crystal & symmetry & system & method & remark & result & experimental value \\
\hline
BaSrCdF6 & Imm2, #44 & - & HSE & - & calculated band gap 6.82 eV & - \\
Mg3ZnGe2O8 & Cm, #8 & - & GGA-PBEsol & - & highest zone-centre vibration of the computed cell 717.4 cm⁻¹ & - \\
Na2PbGeTe4 & I-42m & - & r²SCAN & - & electron effective mass 0.26 electron masses & - \\
AgCuTlInTe4 & I-4, #82 & - & DFT-LDA & - & volume 31.4 Å³ per atom & - \\
AuIn3Sb2Te2 & P-4m2, #115 & in the AgIn3Sb2Te2 lattice & SevenNet-0 (machine-learned potential) & without LO-TO splitting & highest zone-center phonon 155 cm⁻¹ & - \\
Li3Ag2AuF6 & C2/m & - & r²SCAN & doubtful & hole mass (harmonic mean over directions) 0.933 m_e & - \\
NbWMo2 & F-43m, #216 & - & GGA-PBEsol & - & volume 15.9 Å³ per atom & - \\
BaPtSn3 & I4mm, #107 & - & r2SCAN+rVV10 & - & volume 26.7 Å³ per atom & - \\
SrNiCu2 & R3m, #160 & - & AM05 & - & calculated band gap 0.00 eV & - \\
AsF4 & P1, #1 & external pressure of 3 GPa & MACE-MPA-0+D3(BJ) (machine-learned potential) & without LO-TO splitting & highest zone-center phonon 720 cm⁻¹ & - \\
TiZrCrMo3 & R3m & - & PET-OMat-S (machine-learned potential) & - & shear modulus (Hill average) 52.06 GPa; Young's modulus (Hill average) 142.8 GPa; elastic constant C11 272.2 GPa; elastic constant C12 164.7 GPa; elastic constant C13 137.9 GPa; elastic constant C33 249.2 GPa & - \\
Pt5In & C2/m, #12 & - & HSE & - & volume 15.8 Å³ per atom & - \\
VMnFeSn & F-43m, #216 & in the TaMnFeSn lattice & optPBE-vdW & doubtful: the cells may be in different spin or electronic states, so their differences needn't come from the stated change; without LO-TO splitting & highest zone-center phonon 216 cm⁻¹ & - \\
Ga2BiPO8 & Cmmm, #65 & - & HSE & - & calculated band gap 1.28 eV & - \\
BaScCuTe3 & P21/m & - & PET-OMat-S (machine-learned potential) & - & bulk modulus 35 GPa & - \\
NbNi4Ga & C2/m, #12 & - & r²SCAN & - & lowest optical phonon at the zone centre (negative if imaginary) 116.6 cm⁻¹ & - \\
RuGa2Al6 & P-62m, #189 & - & optB86b-vdW & - & density of states within about 0.2 eV of the Fermi level 0.284 states/eV per atom & - \\
BaMg & Fd-3m, #227 & - & HSE & - & volume 36.8 Å³ per atom & - \\
SnBr2 & C2/m, #12 & - & HISS & - & calculated band gap 2.73 eV & SnBr2 (Pnma): band gap = 3.4 eV \\
YSc2GaN4 & Pm, #6 & - & SevenNet-0 (machine-learned potential) & without LO-TO splitting & highest zone-center phonon 622 cm⁻¹ & - \\
SrCa3Rh & Pm-3m, #221 & - & r2SCAN+rVV10 & - & volume 36.0 Å³ per atom & - \\
Ca3GaAsO3 & P6_3/mmc, #194 & - & r2SCAN+D4 & - & electron effective mass 0.21 electron masses & - \\
uzonite (As4S5) & - & - & HISS+SOC & - & calculated band gap 2.61 eV & - \\
AgCd2AlSe4 & I-4, #82 & external pressure of 2 GPa & PET-OMat-S+D3(BJ) (machine-learned potential) & - & volume 25.5 Å³ per atom & - \\